First-principles data

r²SCAN+rVV10 gives a slab model of the tetragonal Hf0.5Zr0.5O2 (101) surface (P42/nmc, free-standing, 6 cation layers) (indexed on a 3.6 × 3.6 × 5.2 Å cell, Hf and Zr in alternate planes, bare, doped with 2 Ga for Hf and 1 O vacancy per 45 Å² cell, dopants in the middle layers) (remark: not checked against measurements; the doped film is only metastable) a mean effective coordination number (ECoN) of Ga of 3.9, a mean Ga bond distance of 1.873 Å, a mean Bader charge qB of gallium of 1.92 e, a minimum Ga–Ga separation of 5.35 Å, a separation of the closest Ga–V_O pair of 2.55 Å and a mean change of the bond vectors well away from the dopants of 0.15 Å.